Formula & Case & Functional & Remark & ¹⁷O QCC (C_Q) [MHz] & Quadrupolar asymmetry \\
\hline
InGaZnO$_4$ in the amorphous phase & O atom (bonded to 2 In and 1 Ga; 3.40 Å from the defect) at an O vacancy (charge +2; the missing O was bonded to 2 In and 2 Zn; nearest metals Zn at 2.1 Å, In at 2.3 Å, In at 2.4 Å, Zn at 2.6 Å and Ga at 3.2 Å) & r2SCAN & such values missed their lab check; a learned potential made the glass & 4.70 & 0.38 \\